DFT results

Formula	Case	Method	Remark	Result
Mg/F co-substituted rutile TiO2 (1 Ti-site Mg and 2 O-site F per 16 f.u.)	most favorable arrangement found, cell and ions relaxed, space group C2/m, axes referred to ideal rutile, a ≤ b	LDA	not checked against measurements	lattice constant a 4.564 Å; lattice constant b 4.564 Å; lattice constant c 2.924 Å; volume per formula unit 30.45 Å³; largest deviation of a cell angle from 90° 0.5 degrees
the gas-phase ion-pair formation e⁻ + MnOF2 → MnOF⁺ + F⁻ + e⁻	-	B2GP-PLYP-D3(BJ)//ωB97X-D3(BJ)	not checked against measurements; spin-contaminated	thermochemical threshold energy at 0 K 10.75 eV